| Compound | Space group | System | Method | ΔH$_f$ [eV per atom] | observed |
|---|---|---|---|---|---|
| Hg3ZnTe4 | I-42m | - | r²SCAN+rVV10 | -0.25 | - |
| Sc$_{20}$Ti$_{20}$BN$_{30}$ | Cm, No. 8 | spin polarisation off | r2SCAN | -1.80 | - |
| V$_2$AuC | P6$_3$/mmc, No. 194 | - | r2SCAN | -0.44 | - |
| ytterbium dodecaboride | Fm$\bar{3}$m, No. 225 | - | r2SCAN | -0.23 | - |
| TaNb | Cmmm | - | r2SCAN | 0.00 | - |
| Tm3Y2Pt4 | P21/c | - | r2SCAN | -1.31 | - |
| Gd$_2$Cu$_2$Tl | Cmmm, No. 65 | - | r2SCAN | -0.32 | - |
| BiInS | C2/m, No. 12 | - | r²SCAN+rVV10 | -0.43 | - |
| Fe$_3$Al$_2$Si$_3$ | P$\bar{1}$, No. 2 | - | r2SCAN | -0.29 | - |
| Sc5Te6 | C2/m | - | r²SCAN+rVV10 | -1.41 | - |
| CaLaMgTaO$_6$ | Pc, No. 7 | - | r2SCAN | -3.42 | - |
| CuCdIn | Fmmm, No. 69 | - | r2SCAN | 0.00 | - |
| CsBaNbSe$_4$ | P2$_1$/m, No. 11 | - | r²SCAN+rVV10 | -1.55 | - |
| Mg$_2$Ge$_2$As$_3$P | C2, No. 5 | - | r2SCAN | -0.37 | - |
| low tridymite (silicon(IV) oxide) | Cc, No. 9 | - | r2SCAN | -3.01 | SiO2 (phase not stated): formation enthalpy -910.7 kJ/mol (298 K) |
| BaMg$_4$Pd$_2$ | P4$_2$/mnm, No. 136 | - | r2SCAN | -0.46 | - |